* SiCl adsorbate on Si-terminated Mo3Si(110) bearing 8.9 C atoms nm⁻², supercell area of 1.35 nm²: optB88-vdW//rev-vdW-DF2 (remark: the same calculation in rev-vdW-DF2 missed its lab check on clean surfaces; the surface itself rearranges; the layer rearranges into a higher form than its reference, and a lower one may exist; may include a further rebuilding of the surface) ΔE_f (vs. SiH4(g), HCl(g), H2(g)) -0.80 eV
* CH3CCHCCH3 adsorbed on the Al-terminated Ni2Al3(10-11) surface: optB88-vdW//rev-vdW-DF2 (remark: the same calculation in rev-vdW-DF2 missed its lab check) energy of formation from CH4(g) and H2(g) 3.59 eV
* In on Al's site near the interface of amorphous Al2O3 on amorphous In3GaZn2O8, 1.0 Å into the amorphous Al2O3 from interface 2, at a site bonded to 5 O, Fermi level at the VBM of amorphous In3GaZn2O8, against tetragonal In and fcc Al: DFT (r2SCAN) (remark: one site in one model; not checked against measurements) formation energy, charge state 0 3.11 eV
* atomic O adsorbed on Al/Co-terminated CoAl(110) precovered with 13.2 O per nm², supercell area of 0.91 nm²: rev-vdW-DF2 (remark: this method missed its lab check on clean surfaces; the surface itself rearranges; the layer rearranges into a higher form than its reference, and a lower one may exist; an adsorbed state may be short-lived; may include a further rebuilding of the surface) energy of formation from H2O(g) and H2(g) 0.29 eV, change in adsorption energy relative to the clean surface (positive = weaker binding) 1.06 eV
* N_O defect near the interface between amorphous Al2O3 and the amorphous InGa3Zn2O8 beneath it, 6.3 Å into the amorphous InGa3Zn2O8 from interface 1, at a site bonded to 1 Ga + 2 In + 1 Zn, Fermi level at the VBM of amorphous InGa3Zn2O8, against N2 molecules and O2 molecules: HISS (remark: one site in one model; not converged with the cell's size; not checked against measurements) formation energy, charge state +1 2.14 eV
* CCHCC adsorbed on Al/Cu-terminated θ-CuAl2(101): optB88-vdW//rev-vdW-DF2 (remark: the same calculation in rev-vdW-DF2 missed its lab check) energy of formation from CH4(g) and H2(g) 6.99 eV
* Ti on Si's site near the interface of SiO2 on Si0.75Ge0.25(001) strained to Si, 1.3 Å into the amorphous SiO2 from interface 1, at a site bonded to 4 O, Fermi level at the VBM of Si0.75Ge0.25, against hcp Ti and Si: DFT (r2SCAN) (remark: one site in one model; not checked against measurements) formation energy, charge state 0 -0.66 eV
* O_i in a melt-quenched a-InGaZnO4 model, dT/dt = -270 K/ps during the quench, at a site where it rests at charge 0 as a peroxide ion, with O bonded to Zn at 2.01 Å, Zn at 2.05 Å, In at 2.34 Å, and O bonded to Zn at 2.06 Å, Ga at 2.14 Å, Fermi level at the conduction band minimum, against ½O2: HISS (remark: a learned potential made the glass; not checked against measurements, and a related check on crystals missed; one site in one model) formation energy of the defect in the -2 charge state -2.14 eV
* near-interfacial O_i defect in the a-HfO2/single-layer MoS2 heterostructure, 0.1 Å into the monolayer MoS2 from interface 2, bonded to 3 Hf at charge +2, bonded to 3 Hf at charge -2, Fermi level at the VBM of monolayer MoS2, against O2 molecules: r2SCAN+rVV10 (remark: one site in one model; its depth differs with its charge; not checked against measurements) formation energy, charge state -1 1.35 eV
* interstitial H in amorphous Sn-Zn oxide (Sn:Zn = 1:1), mean over 5 sites with 2 Sn around the hydroxyl's O, Fermi level at the conduction band minimum, against ½H2: hybrid DFT (HSE06) (remark: a learned potential made the glass; not checked against measurements) formation energy of the defect in the +1 charge state -0.78 eV
* NH2 on Rh(211) with 1.7 hfac nm⁻² preadsorbed, 1.78 nm² cell, hfac: hexafluoroacetylacetonate: r2SCAN+rVV10//rev-vdW-DF2 (remark: the same calculation in rev-vdW-DF2 missed its lab check on clean surfaces; the layer has a lower arrangement that the search missed; the search may have missed a lower arrangement of the layer; the slab's lower magnetic state isn't used) energy of formation from NH3(g) and H2(g) -1.13 eV
* Al(CH3)2 on Al/Ir-terminated IrAl(110) with 7.8 preadsorbed CH3 per nm², supercell area of 1.02 nm²: optB88-vdW//rev-vdW-DF2 (remark: the same calculation in rev-vdW-DF2 missed its lab check on clean surfaces; an adsorbed state may be short-lived) formation energy relative to Al(s), CH4(g) and H2(g) 1.04 eV, change in adsorption energy relative to the clean surface (positive = weaker binding) 1.57 eV
* Al3Ru2 [I4/mmm], neutral vacant ruthenium site: DFT (r2SCAN) (remark: not checked against measurements) formation energy relative to bulk Ru 2.63 eV
* Ti on Si's site near the interface of SiO2 on Si(001) (model 3), 1.6 Å into the amorphous SiO2 from interface 2, at a site bonded to 4 O, Fermi level at the VBM of Si, against hcp Ti and Si: HISS (remark: one site in one model; a hybrid's energy for a metal is a doubtful reference; not checked against measurements) formation energy, charge state 0 -0.76 eV
* missing O atom near the interface of amorphous La2O3 with amorphous HfO2, 5.7 Å into the amorphous La2O3 from interface 1, site bonded to 4 La, E_F at the VBM of amorphous La2O3, vs. O2 molecules: HISS (remark: one site in one model; not checked against measurements) formation energy, charge state 0 6.54 eV
* Hf on Si's site near the interface of monoclinic HfO2(001) on amorphous SiO2, 1.6 Å into the amorphous SiO2 from interface 2, at a site bonded to 4 O, Fermi level at the VBM of monoclinic HfO2, against hcp Hf and Si: DFT (r2SCAN) (remark: one site in one model; not checked against measurements) formation energy, charge state 0 -0.14 eV
* SiHCl2 adsorbed on Si-terminated PtSi(011) (b < a < c) precovered with 15.8 Si nm⁻², supercell area of 1.58 nm²: rev-vdW-DF2 (remark: this method missed its lab check on clean surfaces; the surface itself rearranges; the layer rearranges into a higher form than its reference, and a lower one may exist; the search may have missed a lower arrangement of the layer) ΔE_f (vs. HCl(g), SiH4(g), H2(g)) -2.49 eV, change in adsorption energy relative to the clean surface (positive = weaker binding) 0.14 eV
* TiCl adsorbed on Si/Ti-terminated Ti5Si3(0001): r2SCAN+rVV10//rev-vdW-DF2 (remark: the same calculation in rev-vdW-DF2 missed its lab check; run without spin, with rev-vdW-DF2's change with spin added) formation energy relative to Ti(s), HCl(g) and H2(g) -2.54 eV
* a Si vacancy near the interface of HfO2 on Si(001), 3.0 Å into the Si from interface 2, the lower (001) face of Si against HfO2, at a site bonded to 4 Si, Fermi level at the VBM of Si, against Si: DFT (r2SCAN) (remark: one site in one model; a broken-symmetry spin state; not checked against measurements) formation energy, charge state 0 3.60 eV
* O* on Mo(110) at an acac* precoverage of 2.3 nm⁻², 1.75 nm² cell, acac: acetylacetonate: RPBE//rev-vdW-DF2 (remark: the same calculation in rev-vdW-DF2 missed its lab check on clean surfaces; the layer has a lower arrangement that the search missed) energy of formation from H2O(g) and H2(g) -1.24 eV
* Zr(CH3O)(MeCp)2(CH2) adsorbed on Al-terminated D023-ZrAl3(110): RPBE//rev-vdW-DF2 (remark: the same calculation in rev-vdW-DF2 missed its lab check) ΔE_form (ref. Zr(s), CH4(g), H2O(g), H2(g)) 13.60 eV
* Rh(C2H4)2 adsorbed on Al/Rh-terminated RhAl(110) precovered with 11.9 Al per nm², 1.01 nm² cell: RPBE//rev-vdW-DF2 (remark: the same calculation in rev-vdW-DF2 missed its lab check on clean surfaces) formation energy relative to Rh(s), CH4(g) and H2(g) 3.19 eV, change in adsorption energy relative to the clean surface (positive = weaker binding) -1.13 eV
* interstitial-type O defect near the interface of an orthorhombic Hf0.5Zr0.5O2(100) layer on non-crystalline Al2O3, 0.6 Å into the orthorhombic Hf0.5Zr0.5O2 from interface 1, bonded to 1 Al + 1 Hf + 1 O + 1 Zr at charge +2, bonded to 1 Al + 1 Hf + 1 Zr at charge -2, Fermi level at the VBM of orthorhombic Hf0.5Zr0.5O2, against O2 molecules: hybrid DFT (HSE06) (remark: one site in one model; not checked against measurements) formation energy, charge state +1 0.17 eV, formation energy, charge state 0 1.11 eV
* near-interfacial O atom occupying one C site in a stack of SiO2 on the polar planes of 4H-SiC, 3.6 Å into the 4H-SiC from interface 2, the C face, (000-1), of 4H-SiC against SiO2, at a site bonded to 4 Si, Fermi level at the VBM of 4H-SiC, against O2 molecules and graphite: hybrid DFT (HSE06) (remark: one site in one model; not checked against measurements) formation energy, charge state +2 -4.02 eV, formation energy, charge state +1 -2.42 eV, formation energy, charge state 0 -1.07 eV, formation energy, charge state -1 2.34 eV
* adsorbed H atom on δ-phase Ni2Si(100) (setting b < a < c) with Ni termination and a precoverage of 2.9 PF3 per nm², supercell area of 1.05 nm²: optB88-vdW//rev-vdW-DF2 (remark: the same calculation in rev-vdW-DF2 missed its lab check on clean surfaces) formation energy relative to H2(g) -0.28 eV, change in adsorption energy relative to the clean surface (positive = weaker binding) -0.06 eV
* interstitial H near the interface of Al2O3 on In-terminated InAs(001), 4.5 Å into the amorphous Al2O3 from interface 2, the lower cation-terminated (001) face of InAs against Al2O3, bonded to 1 O at charge +1, bonded to 2 Al at charge -1, Fermi level at the VBM of InAs, against H2 molecules: DFT (r2SCAN) (remark: one site in one model; includes a wider rearrangement of the stack; not converged with the cell's size; not checked against measurements) formation energy, charge state +1 -1.10 eV
* As on Ga's site near the interface of Al2O3 on As-terminated In0.5Ga0.5As(001), 5.4 Å into the In0.5Ga0.5As from interface 2, the lower As-terminated (001) face of In0.5Ga0.5As against Al2O3, at a site bonded to 4 As, Fermi level at the VBM of In0.5Ga0.5As, against grey As and α-Ga: DFT (r2SCAN) (remark: one site in one model; not checked against measurements) formation energy, charge state +2 2.07 eV, formation energy, charge state +1 1.88 eV, formation energy, charge state 0 1.97 eV, formation energy, charge state -1 2.86 eV
* V_Ga near the Al2SiO5/(0001)-oriented GaN interface, 4.1 Å into the GaN from interface 2, the N face, (000-1), of GaN against Al2SiO5, at a site bonded to 4 N, Fermi level at the VBM of GaN, against α-Ga: hybrid DFT (HSE06) (remark: one site in one model; a nearby site is lower; a lower state of another sort isn't counted; a hybrid's energy for a metal is a doubtful reference; not checked against measurements) formation energy, charge state -3 13.53 eV
* Ti(CH3C(CH3)O) adsorbed on Si/Ti-terminated C54-TiSi2(131) (axes a < b < c): rev-vdW-DF2 (remark: this method missed its lab check) ΔE_form (ref. Ti(s), CH4(g), H2O(g), H2(g)) 0.46 eV
* hydrogen interstitial close to the amorphous HfO2/amorphous In2O3 interface, host a-In2O3, depth from interface 1: 0.6 Å, bonded neighbors: 1 O at q = +1, 2 Hf and 1 In at q = -1, Fermi level: VBM of a-In2O3, reservoir: H2 molecules: HISS (remark: one site in one model; its depth differs with its charge; not checked against measurements) formation energy, charge state +1 -3.62 eV
* atomic H adsorbed on Ru(0001) precovered with 4.9 C2H5 per nm², 1.02 nm² cell: RPBE//rev-vdW-DF2 (remark: the same calculation in rev-vdW-DF2 missed its lab check on clean surfaces; the layer has a lower arrangement that the search missed; the search may have missed a lower arrangement of the layer) formation energy relative to H2(g) -0.37 eV, change in adsorption energy relative to the clean surface (positive = weaker binding) 0.10 eV
* N-for-O substitution in amorphous Ga-Zn oxide with 1 Ga to every 1 Zn, 4-site average, defect anion coordination 1 Ga + 3 Zn, E_F = E_C, chemical potentials from ½N2 and ½O2: hybrid DFT (HSE06) (remark: a learned potential made the glass; not checked against measurements, and a related check on crystals missed) formation energy of the defect in the -1 charge state 3.52 eV